Simulation summary

Compound  System  Functional  Result
aqueous [Ti(SO4)(H2O)5]⁺ ion  octahedral, doublet, ligand bound by 1 sulfuryl O; ligand, in any protonation state: sulfate  B3LYP-D4/C-PCM with no outer waters  distance from the most positive H to its bonded O atom 0.973 angstrom; zero-point energy 372.3 kJ/mol; number of atoms directly bonded to the titanium atom 6
[Ce(C3H6NO2)(H2O)7]²⁺ dissolved in water  capped square antiprismatic, doublet, ligand bound by 1 amine N and 1 carboxyl O; ligand, in any protonation state: L-alaninate  B3LYP-D4/C-PCM with no outer waters  distance from the most positive H to its bonded O atom 0.970 angstrom; zero-point energy 688.9 kJ/mol; number of atoms directly bonded to the cerium atom 9